DFT results

| Crystal | Symmetry | System | Theory | Remark | Result |
|---|---|---|---|---|---|
| Al2Sc | Fd-3m, No. 227 | - | r2SCAN + defect scattering theory | not checked against measurements | off-stoichiometry residual resistivity coefficient per at.% Al excess, for Al atoms occupying Sc sites at low defect concentration 17.1 μΩ cm; off-stoichiometry residual resistivity coefficient per at.% Sc excess, for Sc atoms occupying Al sites at low defect concentration 34.4 μΩ cm |
| Al3Hf | I4/mmm, No. 139 | Al3Ti-type structure | PBEsol + defect scattering theory | not checked against measurements; this defect holds the excess only above a site fraction of about 8e-07 at 400 °C | off-stoichiometry residual resistivity coefficient per at.% Al excess, for Al atoms occupying Hf sites at low defect concentration 27.2 μΩ cm |
| Al6Re | Cmcm, No. 63 | - | r2SCAN + defect scattering theory | not checked against measurements; this defect holds the excess only below a site fraction of about 3e-08 at 400 °C; only the initial slope, as a whole at.% may add far less | vacancy resistivity per at.% of Al in excess of stoichiometry, dilute limit, for vacant Re sites 101 μΩ cm |